formula & system & functional & remark & shortest pseudocubic lattice parameter [Å] & middle pseudocubic lattice parameter [Å] & longest pseudocubic lattice constant [Å] \\
\hline
antipolar orthorhombic (Pbca) ZrO2 with Lu on 6.25% of the cation sites and Ta on 6.25% of the cation sites & stress-free, one quasi-random Zr28Lu2Ta2O64 cell & LDA & not checked against measurements & 4.985 & 5.031 & 5.208 \\
antipolar Pbca polymorph of Hf0.5Zr0.5O2 co-substituted with lanthanum (6.25% of metal sites) and yttrium (6.25% of metal sites) and compensated by oxygen vacancies (3.12% of oxygen sites) & fully relaxed, single Hf14Zr14La2Y2O62 SQS & LDA & not checked against measurements & 5.025 & 5.096 & 5.218 \\
monoclinic (P21/c) ZrO2 with La on 12.5% of the cation sites and compensating vacancies on 3.12% of the O sites, with the dopants clustered on neighbouring sites & Zr28La4O62 supercell, zero stress & PBEsol & not checked against measurements; a more distorted form of the stress-free monoclinic phase is lower & 5.196 & 5.238 & 5.375 \\
gadolinium-doped tetragonal Hf0.5Zr0.5O2 (space group P42/nmc) with Gd on 12.5% of its cation sites and compensating vacancies on 3.12% of its O sites & ε_xx = ε_yy = 0% referred to the polar phase's (111) plane, this phase's own lowest-energy orientation, one SQS realization, Hf14Zr14Gd4O62 & LDA & not checked against measurements; the tetragonal cell is distorted, and is tetragonal only on average; nearer to cubic than to tetragonal & 5.085 & 5.088 & 5.105 \\
N-doped m-ZrO2 (P21/c), 3.12% of anion sites substituted, with 1.56% compensating O vacancies & epitaxially matched to polar-phase (001) at +2% in-plane biaxial strain, oriented to minimize its own energy, Zr32O61N2 cell & r²SCAN+rVV10 & not checked against measurements & 5.161 & 5.166 & 5.372 \\
centrosymmetric orthorhombic (Pbcn) HfO2 with Co dopants on 6.25% of the metal sites and dopant-compensating vacancies on 3.12% of the O sites & fully relaxed, single Hf30Co2O62 SQS & r²SCAN & not checked against measurements & 4.897 & 5.227 & 5.733 \\
t-phase HfO2 (space group P42/nmc) with 3.12 cation% Sc and 3.12 cation% Ta & fully relaxed, single Hf30ScTaO64 SQS & HSE06 & not checked against measurements; the tetragonal cell is distorted, and is tetragonal only on average & 5.066 & 5.096 & 5.230 \\
indium and tantalum co-doped o-HfO2 (Pbcn), dopant contents 6.25% In and 6.25% Ta of cation sites & fully relaxed, single Hf28In2Ta2O64 SQS & LDA & not checked against measurements & 4.872 & 5.148 & 5.655 \\
La-substituted m-phase ZrO2 (P21/c) with a La cation fraction of 6.25% and a compensating O-vacancy fraction of 1.56% & ε_xx = ε_yy = 0% referred to the polar phase's (001) plane, this phase's own lowest-energy orientation, one SQS realization, Zr30La2O63 & PBEsol & not checked against measurements & 5.076 & 5.284 & 5.302 \\
tetragonal P42/nmc ZrO2 & pinned to the (001) surface mesh of the polar phase at -2% biaxial strain, own lowest-energy film orientation & r²SCAN & not checked against measurements & 4.970 & 5.133 & 5.180 \\
P21/c HfO2 with 12.5% of the cations replaced by Gd and 12.5% by Nb & fully relaxed, single Hf24Gd4Nb4O64 SQS & LDA & not checked against measurements & 5.072 & 5.180 & 5.224 \\
P21/c ZrO2 with 12.5% of the cations replaced by Y and 12.5% by Nb & fully relaxed, single Zr24Y4Nb4O64 SQS & r²SCAN+rVV10 & not checked against measurements & 5.134 & 5.249 & 5.288 \\
antipolar orthorhombic Pbca Hf0.5Zr0.5O2 with cation fractions of 6.25% aluminum and 6.25% tantalum & fully relaxed, single Hf14Zr14Al2Ta2O64 SQS & PBEsol & not checked against measurements & 4.973 & 5.034 & 5.202 \\
non-polar Pbcn phase of HfO2 with 75% of the cations replaced by Zr & fully relaxed, single Zr24Hf8O64 SQS & r²SCAN+rVV10 & - & 4.980 & 5.202 & 5.675 \\
P21/c monoclinic Hf0.5Zr0.5O2 with 3.12% La and 3.12% Sc cation-site substitution and 1.56% compensating O-site vacancies & fully relaxed, single Hf15Zr15LaScO63 SQS & r²SCAN & not checked against measurements & 5.145 & 5.215 & 5.322 \\
monoclinic (P21/c) Hf0.5Zr0.5O2 & clamped to the polar phase's (001) plane at +3% biaxial strain, in its own lowest orientation, one quasi-random Hf16Zr16O64 cell & LDA & not checked against measurements & 5.049 & 5.147 & 5.354 \\
monoclinic (P21/c) HfO2 with C on 3.12% of the cation sites & stress-free, one quasi-random Hf31CO64 cell & PBEsol & not checked against measurements & 5.115 & 5.160 & 5.283 \\
P21/c monoclinic ZrO2 with 3.12% Ga and 3.12% Sc cation-site substitution and 1.56% compensating O-site vacancies & fully relaxed, single Zr30GaScO63 SQS & HSE06 & not checked against measurements & 5.151 & 5.186 & 5.306 \\
tetragonal P42/nmc HfO2 with Ti substituting 3.12% of the cations & fully relaxed, single Hf31TiO64 SQS & r²SCAN & not checked against measurements & 5.054 & 5.054 & 5.203 \\
tetragonal (P42/nmc) HfO2 with La on 6.25% of the cation sites, Sc on 6.25% of the cation sites and compensating vacancies on 3.12% of the O sites & stress-free, one quasi-random Hf28La2Sc2O62 cell & r²SCAN & not checked against measurements; the tetragonal cell is distorted, and is tetragonal only on average & 5.097 & 5.102 & 5.179 \\
P21/c HfO2 with 3.12% of the cations replaced by Y and 3.12% by Ta & fully relaxed, single Hf30YTaO64 SQS & PBEsol & not checked against measurements & 5.104 & 5.179 & 5.275 \\
tetragonal P42/nmc ZrO2 with Ce substituting 6.25% of the cations & fully relaxed, single Zr30Ce2O64 SQS & PBEsol & - & 5.089 & 5.092 & 5.191 \\
Sm:Hf0.5Zr0.5O2 in the antipolar Pbca phase, 6.25 cation% Sm, with compensating V_O on 1.56% of O sites & fully relaxed, single Hf15Zr15Sm2O63 SQS & r²SCAN & not checked against measurements & 5.049 & 5.116 & 5.271 \\
non-polar Pbcn phase of HfO2 with 18.8% of the cations replaced by Ge & fully relaxed, single Hf26Ge6O64 SQS & r²SCAN & not checked against measurements & 4.828 & 5.122 & 5.627 \\